Formula  Symmetry  Functional  Remark  Enthalpy of formation [eV per atom]  measured
MnIrSi  Pnma  GGA-PBE  -  -0.5  -
Rh2O3(II)-type aluminum oxide  -  GGA-PBEsol  doubtful: it includes the strain energy of another functional's geometry  -3.0  Al2O3 (corundum, R-3c): formation enthalpy = -1675.7 kJ/mol (298 K, calorimetry)
Co<sub>2</sub>HfSi<sub>2</sub>  I4/mmm  GGA-PBE  -  -0.7  -
ordered In<sub>0.5</sub>Al<sub>1.5</sub>O<sub>3</sub>  Cm  PBE+D3(BJ)  doubtful: it includes the strain energy of another functional's geometry  -2.6  -